Calculated properties

hybrid DFT (HSE06) run on Ta3N5 (Cmcm), vanadium (V, which isn't a vacancy) on Ta's site, on the 8f site with 6 N neighbours at a mean 2.09 Å (remark: less sure for a partly filled d or f shell; this method missed its lab check) finished: (4+/0) transition level above the valence band = 0.74 eV, (4+/0) transition level below the conduction band = 1.53 eV, (0/-) acceptor level above the valence band = 1.41 eV, (0/-) acceptor level below the conduction band = 0.87 eV, (-/2-) double acceptor level above the valence band = 1.71 eV, (-/2-) double acceptor level below the conduction band = 0.56 eV
ωB97M-V//ωB97X-D3(BJ) run on gaseous Fe(CO)3(py), name: tricarbonyl(pyridine)iron finished: ground-state 2S + 1 value = 3
a mean-field microkinetic model on r2SCAN+rVV10//rev-vdW-DF2 (worse than guessing on published processes) run on thermal ALD cycle CoCl2 → purge → SiH2I2 → purge for CoSi2 on the Co/Si-terminated (110) surface of CoSi2, doses: 10 Pa for 2 s then 100 Pa for 10 s, with 5 s purges (remark: this model missed its lab check; growth may be false or begin too cold, as the functionals may put it too far downhill; growth from the precursor alone may be false; some by-products' volatility is assumed; self-limited growth; the amount may depend on the film's assumed reach) finished: net number of Co atoms deposited per unit area per cycle at 100 °C = 9.7 atoms/nm², net number of Si atoms deposited per unit area per cycle at 100 °C = 18 atoms/nm², net number of Co atoms deposited per unit area per cycle at 200 °C = 13 atoms/nm², net number of Si atoms deposited per unit area per cycle at 200 °C = 26 atoms/nm², net number of Co atoms deposited per unit area per cycle at 300 °C = 15 atoms/nm², net number of Si atoms deposited per unit area per cycle at 300 °C = 30 atoms/nm²
r2SCAN+rVV10 run on bare (10-10) facet of AlN, band of the C-H stretch of CH3 bonded to N (the 2nd highest in wavenumber of 6 such; 2 modes per cell) at the reacting site after the step Hf(NMe2)4 → Hf(NMe2)3* + NMe2*, simulation cell of 0.9 nm² (remark: the product may have lower forms) finished: intensity-weighted band centre (harmonic) = 3140 1/cm, Morse-estimated fundamental ν_01 = 3007 1/cm, harmonic band position after H → D exchange = 2320 1/cm
rev-vdW-DF2 run on clean rutile TiO2(110), ordered monolayer of the thiol C6H6S (R-SH → RS* + H*, R = phenyl, H* on a surface anion), packing density 2.61 molecules/nm², 1 per supercell (remark: this kind of calculation missed its lab check; sensitive to the slab's thickness; such tilts were far too large) finished: θ_tilt of the chains (vs surface normal) = 54 deg
LAK on r2SCAN geometries run on amorphous phase of In-Ga-Zn-O with 1:2:1 cation stoichiometry, O atom (bonded to 1 In, 2 Ga and 1 Zn; 2.41 Å from the defect) at an O vacancy holding two H (charge 0; as two H on metals; the missing O was bonded to 2 In, 1 Ga and 1 Zn; nearest metals Zn at 2.1 Å, In at 2.2 Å, Ga at 2.3 Å, In at 2.4 Å and In at 3.3 Å) (remark: such values missed their lab check; a learned potential made the glass; the sign means little, as η is near 1) finished: ¹⁷O quadrupole coupling constant (C_Q) = -2.86 MHz
ωB97M-V//ωB97X-D3(BJ) run on protolytic elimination of CH4 from Ga(CH3)3 + CH3SH to form Ga(CH3S)(CH3)2 in the gas phase finished: Δ_rH(298 K) = -107.4 kJ/mol, reaction Gibbs energy Δ_rG at 100 °C and 1 bar = -98.8 kJ/mol, reaction Gibbs energy Δ_rG at 200 °C and 1 bar = -96.2 kJ/mol, reaction Gibbs energy Δ_rG at 300 °C and 1 bar = -93.6 kJ/mol, reaction Gibbs energy Δ_rG at 400 °C and 1 bar = -90.8 kJ/mol
DFT (PBEsol) run on zinc-blende InP (F-43m), interstitial S, in the lowest form on its migration path (remark: the same calculation in r2SCAN missed its lab check) finished: P_min (q = 0), lowest principal value of the elastic dipole tensor P_ij (P > 0 for expansion) = 4.6 eV, P_2 (q = 0), elastic dipole tensor eigenvalue with P_1 ≤ P_2 ≤ P_3 (positive for expansion) = 4.8 eV, highest principal component of the elastic dipole tensor, P_max (charge state 0, positive for expansion of the host) = 16.5 eV
DFT (r2SCAN) run on copper (Cu) (Fm-3m), vacancy-mediated migration of Sb, on the Cu sublattice, in a pair with one Cu vacancy (remark: not checked against measurements) finished: E_m (3D) = 0.90 eV, E_saddle,max (solute hops) − E_min (solute–vacancy pair) = 0.56 eV, vacancy–solute binding energy, positive for attraction = 0.44 eV
PBEsol ΔSCF on r2SCAN+rVV10 geometries run on hydroxylated hexagonal La2O3(0001), with 10.0 OH per nm², C atom (in CHO2; bonded to H and 2 O) of the adsorbed product of the step OH* + HCOOH → O2CH* + H2O, coverage 0.83 per nm² (remark: its lab check passed, but had no case like this; one of several forms of this termination; the surface is metastable, as it has a lower form; the product may have lower forms; a little less sure, as it converged slowly) finished: C 1s binding energy (referenced to the vacuum level of the adsorbate-free surface, calibrated to one measured line) = 292.46 eV
PBE0-D3(BJ)/SMD//B3LYP-D4 run on reaction Si(OH)3-SiH2BH3⁻ + HF2⁻ in water that cleaves the Si-Si bond (cluster model of B-doped silicon), 3 additional explicit H₂O, etchant at 1 mol L⁻¹, alternative pathway (associative) rather than the lowest found (remark: this method missed its lab check; continuum solvation is poor at so high a charge) finished: effective activation Gibbs energy at 25 °C (maximum rise above the lowest preceding minimum, reactants included) = 121.6 kJ/mol
binary-encounter-Bethe (BEB) theory on G0W0 levels//ωB97X-D3(BJ) run on gaseous SiH3(nPr), name: propylsilane (remark: not checked against measurements) finished: Maxwellian-averaged ionization rate coefficient at an electron temperature of 2 eV = 2.1e-16 m³/s, Maxwellian-averaged ionization rate coefficient at an electron temperature of 3 eV = 2.2e-15 m³/s, Maxwellian-averaged ionization rate coefficient at an electron temperature of 5 eV = 1.7e-14 m³/s, Maxwellian-averaged ionization rate coefficient at an electron temperature of 10 eV = 9.3e-14 m³/s
PBEsol (partly with r2SCAN force constants) + T-matrix and Boltzmann transport run on zinc-blende gallium monoarsenide (F-43m), Au atom occupying a Ga lattice site, neutral charge state, spin moment 2 μ_B, defect density 1×10²⁰ cm⁻³ (remark: the same calculation in r2SCAN missed its lab check; leaves out scattering by the defect's spin or reorientation; rough, as its electronic state depends on the k-points) finished: suppression of the phonon thermal conductivity at 300 K = 56 %, increase in inverse thermal conductivity at 300 K = 36 m K/kW
DFT (r2SCAN) run on amorphous form of In2O3, In atom (bonded to 5 O at 2.09 to 2.16 Å), sample 7, generated by quenching, no defect introduced (remark: such values missed their lab check, which had only other elements; a learned potential made the glass) finished: quadrupole coupling constant C_Q of ¹¹⁵In = 285 MHz, asymmetry parameter η of the electric field gradient tensor = 0.33
LAK on r2SCAN geometries run on wz-CdSe (P6_3mc) with In substituting on 6.25% of the Cd sites, 1.1×10²¹ cm⁻³, neutral dopant repeated periodically, cell clamped at the dopant-free r2SCAN+rVV10 lattice, SO coupling ignored (remark: not checked against measurements) finished: VBM shift upon doping, with host-core alignment = -0.046 eV, valence-band-edge spectral weight after doping = 93 %, In contribution to the valence band maximum = 0.2 %, energy shift of the bottom of the conduction band on doping, with the cores of the host atoms lined up = -0.206 eV, conduction-band-edge spectral weight after doping = 91 %, In character of the CBM = 14 %
r2SCAN+rVV10 run on Si(110):H (one H per top-layer Si), reaction Si-H* + AlMe3 → Si-AlMe2* + CH4 (ligand exchange on a hydrogen-ended surface), simulation cell of area 1.25 nm² (remark: its k-points omit Γ, so the gap may be too wide) finished: E_HOMO − E_vac of the slab before the reaction step = -5.31 eV, lowest unoccupied orbital energy of the unreacted slab on the vacuum scale = -3.23 eV, slab HOMO energy vs. vacuum after reaction (any gas-phase product removed) = -5.12 eV
rev-vdW-DF2 run on Zr in place of one Pt atom in the top plane of the Pt(111) surface (remark: this method missed its lab check on pure metals) finished: substitution energy of Zr for Pt relative to bulk Zr and bulk Pt = -3.89 eV, ΔE_seg (this site minus the equivalent site at 4.6 Å depth) = 0.50 eV
r2SCAN+rVV10 run on CH4 on α-cristobalite SiO2(101) with 4.9 Si-H/nm², molecular adsorption, coverage 0.61 nm⁻² finished: smallest interatomic distance between non-bonded adsorbate H and surface O atoms = 2.74 Å, largest change in carbon-hydrogen bond length on adsorption = 0.001 Å
r2SCAN+rVV10 on rev-vdW-DF2 geometries run on bare (0001) surface of θ-TaN ending in an Ta layer, ordered monolayer of the amine C6H7N (R-NH2 → RNH2*, R = phenyl), packing density 4.48 molecules/nm², 2 per supercell (remark: this kind of calculation missed its lab check; such changes were mostly too negative; a ring has leant over, and binds through its carbons) finished: work function change upon coating = -2.51 eV
DFT (r2SCAN) run on Cd-substituted InSb (F-43m, 3.12% Cd occupancy on the In site, 4.5×10²⁰ cm⁻³), neutral dopant repeated periodically, cell clamped at the dopant-free r2SCAN+rVV10 lattice, SO coupling ignored (remark: not checked against measurements) finished: Fermi velocity relative to that of the undoped band, corrected for supercell zone folding = 0.99, spectral weight of the band crossing E_F after unfolding = 96 %, Cd character of the band at the Fermi surface = 1.5 %, replaced-atom character of the undoped band at the Fermi surface = 0.7 %
LAK on r2SCAN geometries run on amorphous In-Zn mixed oxide with a molar In-to-Zn ratio of 2:1, In atom (bonded to 6 O; 3.01 Å from the defect) at an O vacancy with one H 3.1 Å away (charge -1; as H on metal; the missing O was bonded to 3 In; the metals nearest to the vacant site are In at 1.5 Å, In at 2.1 Å, In at 2.4 Å, Zn at 2.4 Å and In at 3.6 Å) (remark: such values missed their lab check, which had only other elements; a learned potential made the glass; it may ionize in a larger cell; metals trap two of the electrons, and in HSE06 such forms are almost never as stable as charge +1; includes a lasting rearrangement of the glass) finished: quadrupole coupling constant C_Q of ¹¹⁵In = 129 MHz
DFT (r2SCAN) run on Co atom inserted into amorphous GeS2, total charge 0, sample mean over the set of cells (remark: not checked against measurements; a learned potential made the glass; charge or spin leaves the guest in some cells; an electronic state is unsure; the guest binds to a flaw of the glass in some cells) finished: effective migration barrier over 10 Å, measured from the lowest site = 1.77 eV
DD-PBE0 on HSE06 geometries run on cubic yttrium sesquioxide, Cu atom occupying an Y lattice site, charge -1, spin 1/2, on the Y site with 6 O at a mean 2.28 Å, about C1 symmetry, nucleus: Y with 6 O at 2.24 to 2.32 Å, 3.29 Å from the atom with the most spin (remark: hardly checked against measurements for such a metal; the isotropic part lacks core polarization) finished: isotropic part of the ⁸⁹Y hyperfine tensor = 1.14 MHz, axial component b of the ⁸⁹Y hyperfine tensor (where A∥ = a + 2b) = -0.12 MHz
optB88-vdW//rev-vdW-DF2 run on the reaction CH2C* → CH2* + C* on Al-terminated NiAl(100) (remark: not checked against measurements) finished: surface reaction energy ΔE, each adsorbate in its own cell = -0.93 eV